First-principles data

With DD-PBE0 on HSE06 geometries, we obtain for Pt on the In site (Pt_{In}) in zinc-blende indium phosphide (charge +1, spin 1, about Cs symmetry, nucleus: Pt with 4 P at 2.32 to 2.36 Å, part of the defect and with the most spin) (remark: transition-metal guests' couplings missed their lab check; the ground state is unsure; the orbital term is left out, and may be large) an axial component (A∥ − A_iso)/2 of the ¹⁹⁵Pt hyperfine tensor of -84.5 MHz.